{"formula": "Cs2TeCl4I2", "sg": "I4/mmm", "xc": "HSE06", "computed energy band gap [eV]": 2.31}
{"formula": "ordered Mg0.5Hg0.5S", "sg": "No. 33", "case": "(100) surface, 3.5 Å film", "xc": "HSE06", "computed energy band gap [eV]": 3.09}
{"formula": "ZnAlInSiN4", "sg": "No. 82", "xc": "DD-r2SCANH", "computed energy band gap [eV]": 3.96}
{"formula": "Au6In3Sb2", "sg": "No. 14", "case": "(001) surface, 4.9 Å film", "xc": "HSE06", "computed energy band gap [eV]": 0.00}
{"formula": "LaRu2Ge2", "sg": "I4/mmm", "case": "(100) surface, 8.5 Å film", "xc": "r2SCAN+SOC", "computed energy band gap [eV]": 0.00}
{"formula": "HfZrCo2Ni2Zn2", "sg": "P-4m2", "xc": "r2SCAN+rVV10", "computed energy band gap [eV]": 0.00}
{"formula": "Zr6Ga2Al", "case": "(10-10) thin film, about 13 Å thick (on the ordered crystal's own axes), with Zn for the outermost Ga", "xc": "HSE06", "computed energy band gap [eV]": 0.00}
{"formula": "MnNiN2", "sg": "I-42d", "case": "(110) surface, 7.5 Å film", "xc": "PBEsol", "computed energy band gap [eV]": 0.00}
{"formula": "SrLaNiO4", "sg": "No. 63", "xc": "PBEsol", "computed energy band gap [eV]": 0.00}
{"formula": "InSeO3F", "sg": "No. 2", "case": "(001) surface, 13.1 Å film", "xc": "HSE06", "computed energy band gap [eV]": 4.58}
{"formula": "RuIrCuAl", "sg": "No. 99", "case": "(110) surface, 8.1 Å film", "xc": "HSE06", "computed energy band gap [eV]": 0.00}
{"formula": "BaYPd2Ga2", "sg": "No. 164", "case": "(11-20) surface, 4.5 Å film", "xc": "PBEsol", "computed energy band gap [eV]": 0.00}